## V3GeN (Cmcm), r2SCAN-relaxed structure, a < c < b
r2SCAN+SOC + Boltzmann transport with a constant relaxation time results
remark: the same calculation in r2SCAN missed its lab check on Hall coefficients for a constant mean free path; a lower, magnetic state may exist; a component's sign depends on the scattering that is assumed
295 K ordinary Hall coeff. (low field, B along a, − for electrons, + for holes): -1.18 ×10⁻¹⁰ m³/C
low-field Hall coefficient R0 for H ∥ b at T = 295 K: -1.44 ×10⁻¹⁰ m³/C
ordinary Hall resistivity per unit field ρH/B at 295 K for weak B along c (negative for electron-like conduction): -4.90 ×10⁻¹⁰ m³/C
low-field ordinary Hall constant at 295 K, averaged over field directions (positive if hole-like): -2.51 ×10⁻¹⁰ m³/C

## electron-attachment-induced cleavage of vapor-phase PH2(SiH3) into neutral PH(SiH3) and the atomic hydrogen anion
CCSD(T)//ωB97X-D3(BJ) results
remark: not checked against measurements
thermochemical threshold at 0 K: 2.73 eV

## the reaction CH3NC* → CH3N* + C* on Si-terminated C49-TiSi2(021) (axes a < c < b)
harmonic transition-state theory on r2SCAN+rVV10//rev-vdW-DF2 results
remark: the same calculation in rev-vdW-DF2 missed its lab check on barriers
log10 of the forward rate constant in s⁻¹ at 200 °C: 5.0
log10 of the forward rate constant in s⁻¹ at 300 °C: 6.5
log10 of the forward rate constant in s⁻¹ at 400 °C: 7.6
log10 of the reverse rate constant in s⁻¹ at 300 °C, per site at unit coverages: -5.0

## splitting of chemisorbed W(CH) into a tungsten adatom and adsorbed CH on W(110)
RPBE//rev-vdW-DF2 results
barrier height from the adsorbed reactant to the transition state: 0.11 eV

## bare Rh(111), B atom (bonded to 3 Cl, and to Rh of the surface) of intact adsorbed BCl3, coverage 1.01 per nm²
r2SCAN on r2SCAN+rVV10 geometries results
remark: at best metastable, as a reacted form is lower
initial-state Bader charge of B (no core hole): 1.53 e
Bader charge of B with the core hole (hole charge included): 0.28 e
extra electrons in the adsorbate's Bader volumes with the core hole relative to the ground state (overestimate of charge transfer): 1.03

## a shorted capacitor of wurtzite Al0.67Sc0.33N (0001) between Ta-ended TaN(111) electrodes, 8 cation planes thick, ordered alloy with zigzag chains of the rarer cation, rock-salt TaN strained to fit the film, abrupt single-domain model, at the interface that the polarization points toward
r2SCAN+rVV10 results
remark: not checked against measurements; the electrode is strained by up to 5.4%
N(film)–Ta(electrode) contacts per unit interface area: 7.2 per nm²
min. contact length (film N to electrode Ta): 2.42 Å
average length of interfacial contacts between N atoms of the film and Ta atoms of the electrode: 2.48 Å
Al(film)–Ta(electrode) contacts per unit interface area: 21.7 per nm²
min. contact length (film Al to electrode Ta): 2.78 Å
average length of interfacial contacts between Al atoms of the film and Ta atoms of the electrode: 2.84 Å

## otherwise H-covered Si(001)-2×1, reaction F* + H* → HF(g) (recombinative desorption) at the two atoms of one dimer (Si-F and Si-H), 2.36 nm² cell
r2SCAN+rVV10 results
remark: its k-points omit Γ, so the gap may be too wide
top of the slab's occupied states referenced to vacuum before the step: -5.47 eV
lowest unoccupied orbital energy of the unreacted slab on the vacuum scale: -3.51 eV
vacuum-aligned highest occupied eigenvalue of the slab in the final state without any gas-phase product: -5.15 eV
lowest unoccupied orbital energy of the slab on the vacuum scale after the step, once any gaseous product has left: -3.99 eV

## InGaZnO4 in a low-density amorphous state at 4.75 g/cm³, O atom (bonded to 1 In, 1 Ga and 1 Zn; 1.98 Å from the defect) at interstitial H (charge +1; as a hydroxyl; nearest metals In at 2.6 Å, In at 2.6 Å, In at 3.0 Å, Ga at 3.0 Å and Zn at 3.3 Å)
r²SCAN results
remark: not checked against measurements; a learned potential made the glass; without the cell's charged background, about 0.2 eV higher per unit of positive charge; with the core hole its sign may differ
initial-state O 1s binding energy relative to the average for oxygen in the defect-free film: -0.15 eV
initial-state contribution to the O 1s binding energy shift, referenced to the same atom with no defect present: 0.40 eV

## gas-phase dissociative electron attachment e⁻ + MoCpMe → MoCp + CH3⁻
CCSD(T)//ωB97X-D3(BJ) results
remark: not checked against measurements; some of this molecule's thresholds have a large triples correction
thermochemical threshold at 0 K: 3.10 eV

## reconstructed, initially bare β-Ga2O3(010) surface with 7.3 HCl/nm² adsorbed, 1.37 nm² supercell
r2SCAN+rVV10 results
remark: a rebuilt layer, which a real surface needn't reach; from a provisional projection
⟨ICOHP⟩ of intact Ga–O back bonds before modification (lifted surface Ga bearing 3 added Cl): -6.73 eV
ICOHP on the modified surface averaged over the intact backbonds to O neighbors of a raised surface Ga bearing 3 added Cl: -4.30 eV

## non-crystalline HfO2 with 6.7 surface OH groups per square nanometer, H2O adsorbed on a full inhibitor layer of pyrrole (bound by pyrrole + OH* → C4H4N* + H2O; 3.3 per nm²), A = 1.19 nm², P = 10 Pa
transition-state theory on HSE06-D3(BJ)//r2SCAN+rVV10 results
remark: r2SCAN+rVV10 missed its lab check on layers' densities and losses; one patch of a glass that a learned potential made
log10 of the equilibrium fractional coverage by the intact molecule at 250 °C, ignoring reactions: -3.2

## amorphous In-Ga-Zn-O (In:Ga:Zn = 3:1:2), Ga atom (bonded to 4 O; 3.55 Å from the defect) at an O vacancy holding one H (charge -1; as H on metal; the missing O was bonded to 3 In; nearest metals In at 1.5 Å, In at 2.2 Å, Ga at 2.5 Å, In at 2.7 Å and In at 3.5 Å)
r²SCAN results
remark: such values missed their lab check; a learned potential made the glass; it may ionize in a larger cell; metals trap two of the electrons, and in HSE06 such forms are almost never as stable as charge +1; includes a lasting rearrangement of the glass
C_Q (e²qQ/h) of ⁷¹Ga: -10.8 MHz
EFG asymmetry parameter η: 0.80

## layer of atomically adsorbed hydrogen on the (010) face of NiSi terminated by Ni and Si (indexed with b < a < c), supercell area of 1.16 nm²
RPBE//rev-vdW-DF2 results
remark: not checked against measurements; the surface itself rearranges; at best metastable in rev-vdW-DF2; may be far too high, as forms that rebuild the surface were set aside
mean formation energy per adsorbate at 20.8 per nm², against H2(g): 0.07 eV

## F on O's site in amorphous In-Ga-Zn oxide (In:Ga:Zn = 4:2:3), mean over sites
HSE06 (relaxed in HSE06) results
remark: a learned potential made the glass; not checked against measurements; some of its traps are shallow in r2SCAN, and may ionise in a larger cell
(1+/1-) transition level below the conduction band: -0.73 eV

## dissociation of adsorbed SiH3CH2CHCH2 into adsorbed SiH2CH2CHCH2 and an adsorbed H atom on Si-terminated PtSi(011) (axes b < a < c)
rev-vdW-DF2 results
remark: not checked against measurements
reaction energy with each species adsorbed separately: -0.97 eV

## amorphous SiO2 with 4.1 Si-CH3 per nm², surface Si atom (bonded to 4 O, and to O of the adsorbate; 3.2 Å below the adsorbate-free surface's top heavy atom) beside intact adsorbed AlMe2(OiPr), coverage 0.69 per nm²
PBEsol ΔSCF on r2SCAN+rVV10 geometries results
remark: its lab check passed, but had no case like this; one small patch, and a learned potential made the glass
binding energy Eb of the silicon 2p3/2 level with respect to the vacuum level of the surface without adsorbates (calibrated to one measured line): 108.09 eV
Si 2p3/2 binding energy shift relative to the substrate peak: 0.26 eV